crystal	symmetry	system	functional	result
SnGeO4	I41md	-	optB88-vdW	calculated band-gap energy 0.15 eV
Rb4KF5	Immm	neutral F vacancy (site 1 of 3), 30-atom cell	PBEsol	cell spin magnetic moment 1 Bohr magnetons; largest single-site spin moment (m_max) 0.020 Bohr magnetons